First-principles data

PBE+D3(BJ) predicts that a freestanding sheet of ScSbSe2Te (remark: doubtful) has an IP of 4.61 eV.
revPBE predicts that Si3CSn2 (Cm, No. 8) has a theoretical band gap E_g of 0.00 eV.